First-principles data

| Crystal | Space group | Functional | Calculated electronic band gap [eV] |
|---|---|---|---|
| PbCsFBr2 | P4/mmm, no. 123 | PBE+D3 | 1.99 |